Calculated properties

crystal & space group & system & method & remark & result \\
\hline
amorphous In-Ga-Zn oxide (In:Ga:Zn = 4:2:3) & - & O atom (bonded to 2 In, 1 Ga and 1 Zn; 3.86 Å from the defect) at interstitial H (charge +1; as a hydroxyl; nearest metals Zn at 2.2 Å, Zn at 2.6 Å, In at 2.6 Å, In at 2.7 Å and In at 2.8 Å) & LAK on r²SCAN geometries & such values missed their lab check; a learned potential made the glass & electric quadrupole coupling constant C_Q of the O-17 nucleus -2.14 MHz \\
β-Si3N4(0001) slab covered with 6.0 Cl/nm² and 6.0 NH/nm² & - & etch step (*N)2(*NH)SiCl + HF(g) → (*N)2(*NH)SiF + HCl(g) (HF replacing Cl), A_cell = 1.50 nm² & r²SCAN+rVV10 & - & μ_⊥(TS) − μ_⊥(initial surface) per cell, positive toward the vacuum -0.09 e Å; outward dipole difference per cell, μ_final − μ_initial, between the surfaces after and before the step, with any gaseous product desorbed 0.00 e Å \\
InGaZnO4 & P2/m & Ga on Zn's site next to Zn on Ga's site, Ga and Zn ordered in rows, charge +1, spin 1/2, about C1 symmetry, nucleus: Zn with 4 O at 1.95 to 2.04 Å, 2.04 Å from the atom with the most spin & r²SCAN on HSE06 geometries & - & ⁶⁷Zn electric quadrupole coupling e²qQ/h 12.8 MHz; site spin magnetisation (Voronoi-cell integration) 0.009 electrons \\
germanium atom replacing sulfur in a free-standing 1T-HfS2 monolayer & - & - & rev-vdW-DF2 & a lower bound, as the guest's own compounds aren't counted; not checked against measurements & E_f (q = 0, Hf-rich, μ_Ge = μ(diamond-structure Ge)) 2.00 eV; E_f (q = 0, S-rich, μ_Ge = μ(diamond-structure Ge)) 4.36 eV \\